compound; space group; system; method; remark; result
diamond cubic Si; Fd-3m; vacancy of Si next to interstitial O, charge +1, spin 1/2, about C2v symmetry, nucleus: Si with 4 Si at 2.33 to 2.38 Å, 2.33 Å from the atom with the most spin, mean of 2 alike; DD-PBE0 on HSE06 geometries; the isotropic part lacks core polarization; "isotropic ²⁹Si hyperfine parameter A_iso 6.26 MHz; b(²⁹Si) (A∥ = a + 2b) 0.62 MHz"
the gas-phase reaction PbBr2 → PbBr + Br; -; -; CCSD(T)//PBE0-D3(BJ); spin-orbit coupling is treated only roughly; BDE at 298 K 273.2 kJ mol⁻¹
surface reaction CHCC_ads → CHC_ads + C_ads at the Al/Sc-terminated (111) surface of Al3Sc; -; -; rev-vdW-DF2; "not checked against measurements; an adsorbed atom has sunk below the surface"; energy of reaction with all species adsorbed separately 0.09 eV
cyclo[C(CH3)(SiCl)CHCHCHCH] adsorbed on Si-terminated PtSi(011) (axes b < a < c); -; -; rev-vdW-DF2; the surface itself rearranges; "shortest interfacial Si–Pt bond, adsorbate Si to surface Pt 2.46 angstrom; shortest adsorbate-surface Si-Si bond length 2.48 angstrom; shortest interfacial C–Si bond, adsorbate C to surface Si 1.95 angstrom; maximum C-C bond length within the adsorbate 1.57 angstrom; adsorbate C–Si bond length 2.00 angstrom; adsorbate Si–Cl bond length 2.11 angstrom"
β-Ga2O3; -; defect pair of a C-on-O substitution and a C-on-O substitution (CO–CO), -1 charge state, total spin 1/2, 3-fold coordinated O site (mean O–Ga distance 1.87 Å) and 3-fold coordinated O site (mean O–Ga distance 1.87 Å), approximate point group C_2h; r2SCAN on HSE06 geometries; -; "N↑ − N↓ summed over all C atoms 0.55 electrons; N↑ − N↓ summed over all Ga atoms 0.27 electrons; N↑ − N↓ summed over all O atoms 0.17 electrons"
wurtzite GaN; P6_3mc, hexagonal; defect pair of a Sn-on-Ga substitution and a Ga vacancy defect (SnGa–VGa), charge -1, spin 1/2, about C1 symmetry, nucleus: Ga with 4 N at 1.95 Å, 3.48 Å from the atom with the most spin; DD-PBE0 on HSE06 geometries; the isotropic part lacks core polarization; "⁶⁹Ga isotropic hyperfine coupling -7.53 MHz; dipolar hyperfine coupling T(⁶⁹Ga) (A∥ = A_iso + 2T) 0.46 MHz"
layer of atomic O on the Ni-terminated δ-Ni2Si(100) surface; -; axes b < a < c, 5.7 O atoms/nm²; BEEF-vdW on rescaled rev-vdW-DF2 geometries; "the same calculation in rev-vdW-DF2 missed its lab check on pure metals; the clean slab may be magnetic; metastable, as a structure with a displaced host atom lies lower"; mean adsorption energy per O atom (O taken from gaseous H2O minus H2, negative if exothermic) -0.13 eV
bond scission of adsorbed CH3C(C)CH that gives CH3CC* and CH* on the Al-terminated (100) surface of RuAl; -; -; rev-vdW-DF2; this method missed its lab check; transition-state energy relative to the adsorbed reactant 1.71 eV
gas-phase reaction CuCp(PF3) → CuCp + PF3; -; -; PBE0-D3(BJ); this method missed its lab check; "BDE at 298 K 189.3 kJ mol⁻¹; entropy of reaction at 298 K and 1 bar 174 J/(mol K)"
gas-phase reaction SnMe2(OH)2 → SnMe2(OH) + OH; -; -; a collision-limit estimate on PBE0-D3(BJ); not checked against measurements; "log₁₀ of the upper-bound high-pressure-limit rate coefficient in s⁻¹ at 200 °C -24.0; log₁₀ of the upper-bound high-pressure-limit rate coefficient in s⁻¹ at 300 °C -16.7; log₁₀ of the upper-bound high-pressure-limit rate coefficient in s⁻¹ at 400 °C -11.5"
N3≡Ga• dangling bond near the Si3N4/GaN polar-face interfaces; -; 0.6 Å into the GaN from interface 1, the Ga face, (0001), of GaN against Si3N4, total charge 0, reaction: Ga-H + H′2 → Ga-H′ + HH′; r2SCAN+rVV10 + transition-state theory with a kT/h prefactor; "one path at one site in one model; not checked against measurements"; "log10 of the ZPE-corrected forward rate constant in s⁻¹ at 125 °C -1.1; log10 of the ZPE-corrected forward rate constant in s⁻¹ at 400 °C 4.9; log10 of the ZPE-corrected reverse rate constant in s⁻¹ at 125 °C -1.1; log10 of the ZPE-corrected reverse rate constant in s⁻¹ at 400 °C 4.9"
the reaction Ru(acac)3* + O* → Ru(acac)2* + CH3C(O)2CHC(CH3)O* on Ru(10-15); -; acac: acetylacetonate; harmonic transition-state theory on rev-vdW-DF2; "this method missed its lab check on barriers; the saddle is only one stage's, and another may be higher; the barrier may be far too high, as the path may not begin at the reactant's lowest pose; DFT didn't follow the whole path"; "log10 of the forward rate constant in s⁻¹ at 200 °C, per site at unit coverages -10.3; log10 of the forward rate constant in s⁻¹ at 300 °C, per site at unit coverages -6.4; log10 of the forward rate constant in s⁻¹ at 400 °C, per site at unit coverages -3.7; log10 of the reverse rate constant in s⁻¹ at 300 °C, per site at unit coverages -12.5"